Simulation summary

orthorhombic Nb (No. 70), biaxially strained by +1.5% in the (010) plane by DFT (PBEsol) → lattice parameter along the a axis 2.774 Å, lattice constant b 5.241 Å, length of lattice vector c 9.929 Å, mass per unit volume 8.551 g/cm³, average nearest-neighbor distance ⟨dNN⟩ 2.774 Å, shortest Nb–X distance (X in the first shell) 2.774 Å; vs expt.: unstrained Nb (bcc, Im-3m): density = 8.58 g/cm³
hexagonal CaY₃ (No. 187) by r2SCAN meta-GGA → lattice parameter along the a axis 3.685 Å, length of lattice vector c 12.04 Å, mass per unit volume 3.597 g/cm³, average nearest-neighbor distance ⟨dNN⟩ 3.569 Å, smallest separation between any yttrium atom and another atom 3.530 Å